Calculated properties

Within MACE-MPA-0 (machine-learned potential), the InGaAlSb3(0 1 0) surface in Cm (13.3 Å thin film) is found to have a surface energy of 0.42 J/m².